DFT results

formula & space group & case & theory & 3D percolation barrier for oxygen vacancy hopping, computed with a machine-learning force field (MLFF) [eV] \\
\hline
NiCsO₂ & I-42d, tetragonal & ion: O, by: vacancy, directions: 3 & a learned potential (on structures that it relaxed and DFT didn't) & 0.53 \\
lanthanum zirconate pyrochlore & - & ion: O, by: vacancy, directions: 3 & a learned potential (on structures that it relaxed and DFT didn't) & 0.70 \\